{"formula": "nitrogen dangling bond with two Si neighbours and one Ga neighbour plus an added H atom, near the interface of Si3N4 grown on the polar faces of Al0.25Ga0.75N", "case": "1.4 Å deep in a-Si3N4 beyond interface no. 1 (metal-polar Al0.25Ga0.75N(0001))", "xc": "DFT-HSE06", "remark": "one site in one model; one charge is only metastable; the glass itself may hold the carrier; a lower structure may be missing; involves a charge at which the stack's own anions bond to each other; the defect moves or rebonds away from this site; the carrier is trapped on other atoms nearby; this method missed its lab check", "energy of the +2/+1 transition level relative to the valence-band edge of Al0.25Ga0.75N [eV]": 0.63}
{"formula": "an Al vacancy near the interface of SiO2 on the polar faces of Al0.25Ga0.75N", "case": "3.1 Å into the Al0.25Ga0.75N from interface 1, the metal face, (0001), of Al0.25Ga0.75N against SiO2, at a site bonded to 4 N", "xc": "TASK", "remark": "one site in one model; not converged with the cell's size; the same calculation in HSE06 missed its lab check", "energy of the -1/-2 transition level relative to the valence-band edge of Al0.25Ga0.75N [eV]": 1.29}